Calculated properties

Crystal; Space group; Functional; Remark; Energy of mixing ΔE_mix (reference states: K₂Li₄LaAcAs₄ and Cs₂Li₄LaAcAs₄, both in space group C2/m) [meV atom⁻¹]
monoclinic AcLaLi₄KCsAs₄; Cm, no. 8; LDA; doubtful: it includes the strain energy of another functional's geometry; 9.218